Computed values

[LDA] Cd2Hg2SSeTe2 [Cmm2]: bulk modulus B = 52 GPa
[PBEsol] Y2Zr2ZnCd3 [I4mm]: bulk modulus B = 83 GPa